Compound & System & Functional & Remark & Intensity-weighted average harmonic wavenumber [cm-1] \\
\hline
Q³ α-cristobalite SiO$_2$(101) surface (4.9 SiOH nm⁻²) & band of the umbrella of CH3 bonded to Al (2 modes per cell) at the reacting site after the step Hf-O-H* + AlMe3 → Hf-O-AlMe2* + CH4 (earlier: HfCl4 binds at O-H and loses Cl as HCl, then H2O replaces the grafted group's Cl with OH, releasing HCl (three times)), A$_{cell}$ = 1.6 nm² & rev-vdW-DF2 & such values missed their lab check in r2SCAN+rVV10; the product may have lower forms & 1166 \\